RaAgCoF6 (F-43m) / r²SCAN+U, of the electrons alone, at long wavelengths / real part of the refractive index: 1.649 / optical anisotropy Δn: 0.000
NaAlSe2 (Pna21) / r2SCAN meta-GGA / magnetic moment per atom: 0.00 μB/atom
rhombohedral Rb3Cl2 (R-3m) / r²SCAN, for the best-conducting or the mean polarisation / interband onset energy (interband ε₂ = 1, best-conducting or average polarisation): 6.89 eV / Epl of the lowest plasmon mode (best-conducting or average polarization): 1.60 eV
orthorhombic K2O2 (Cmce) / r²SCAN+rVV10 / formation energy per atom: -1.23 eV per atom; vs experimental value: formation enthalpy -494.1 kJ/mol (298.15 K)